Calculated properties

Calculations on LaPdSi3 (I4mm) with DFT (PBEsol) yield an electron-phonon-coupling-weighted log-average phonon energy of 19.5 meV, a London magnetic penetration depth of the defect-free crystal of 51 nm, a ξ_0 (clean limit) of 2348 nm and a λ_ep⟨(ħω)²⟩ of 252 meV².